Simulation summary

r²SCAN predicts that monoclinic Co2Gd3Ge4 (C2/m) has a formation energy of -0.69 eV per atom.

r²SCAN gives AgSnF6 (P-1) a formation energy of -2.17 eV per atom.